WC predicts that an atomically thin sheet of Hf4 S5 Se3 (remark: doubtful: it includes the strain energy of another functional's geometry) has an enthalpy of mixing from the two-dimensional end members HfSe2 and HfS2 of the same structure type of 0.691 meV atom⁻¹.
PET-MAD-S 1.6 (machine-learned potential) gives a sheet of Hf3SeS5 (remark: doubtful: the cell and its end members may not have kept one structure) an enthalpy of mixing from the two-dimensional end members HfSe2 and HfS2 of the same structure type of 1.633 meV atom⁻¹.